{"compound": "deposition of solid Mo from MoO2I2 vapor and 3/2 equiv of gaseous HCHO with 3/2 CO2, 1/2 H2O and 2 HI as gas-phase byproducts", "method": "CCSD(T) with measured sublimation enthalpies", "ΔH_r at 298 K [eV]": -1.09}
{"compound": "reaction Ru(PhEt)(chd)(g) + 5 CH3CH(CH3)OH(g) → Ru(s) + 5 CH3C(CH3)O(g) + 7 C2H4(g)", "system": "PhEt: ethylbenzene, chd: 1,3-cyclohexadiene", "method": "ωB97M(2) with measured sublimation enthalpies", "remark": "the same calculation in ωB97M-V missed its lab check", "ΔH_r at 298 K [eV]": 5.38}